Simulation summary

Calculations on a La₄Zn₃Ga(112̄0) slab in No. 166 (d_slab = 7.8 Å) with r2SCAN yield a computed band gap of 0.00 eV.